Calculated properties

formula	symmetry	case	method	remark	result
Ti	P63/mmc	F migration by the interstitial mechanism, in the fastest direction, nearly isotropic, under 1 bar each of HF and H2, as if the solution stayed dilute and no compound formed	r2SCAN + harmonic transition-state theory	not checked against measurements; beyond the dilute limit, so only a formal value	log10 of the permeability in atoms/(m s) (100 °C) 13.6; log10 of the permeability in atoms/(m s) (400 °C) 15.7; log10 of the permeability in atoms/(m s) (800 °C) 16.8
C	Fd-3m	in tension along [110], other stresses relaxed	r2SCAN	past the first instability in r2SCAN	lowest phonon frequency (over a small supercell's wavevectors without the translations, negative if imaginary, at 20% tensile strain) 11.68 THz
gaseous SiF2(OiPr)⁻	-	singlet, anion of: difluoro(isopropoxo)silicon	ωB97X-D3(BJ)	-	Hirshfeld charge on the Si atom -0.03 e; Hirshfeld charge on each F atom -0.30 e; Hirshfeld charge on the isopropoxo ligand -0.37 e
gas-phase reaction Se(iBu)2 → SeH(iBu) + Me2C=CH2	-	-	ωB97M(2)//PBE0-D3(BJ)	not checked against measurements	reaction enthalpy at 298 K 78.6 kJ/mol
Cu(111) (clean surface)	-	N atom (in C2H6N; bonded to 2 C, and to 2 Cu of the surface) of the adsorbed product of the step SiMe3(NMe2) → SiMe3* + NMe2*, areal coverage of 1.14 per square nanometer	RPBE ΔSCF on r2SCAN+rVV10 geometries	not checked against measurements; the product may have lower forms	core-level N 1s binding-energy shift (relative to N bonded to 2 C and Si in gaseous SiMe3(NMe2), after adding the adsorbate-free surface's work function) -1.38 eV
alpha-gallium(III) nitride	-	V_Ga-Sn_Ga, spin magnetic moments of 1 and 0 μB in charge states -1 and -2, respectively	HISS	this method missed its lab check	transition level above valence band (-1/-2) 2.36 eV; transition level below conduction band (-1/-2) 1.70 eV
fluorinated wurtzite ZnO(10-10) with 11.9 F/nm²	-	reaction Zn(NMe2)* + F* + Ga(NMe2)3(g) → Zn(NMe2)2* + GaF(NMe2)2(g) at a top Zn atom (originally bonded to 4 F and 1 O), 1.34 nm² surface cell	HSE06-D3(BJ)//r2SCAN+rVV10	not checked against measurements; the last uptake includes an O atom's return to its site; the surface is metastable, as it has a lower form	reaction energy of the ligand's uptake -0.46 eV
gaseous HfH2Cl	-	name: chlorodihydridohafnium	ωB97X-D3(BJ)	-	zero-point energy 0.280 eV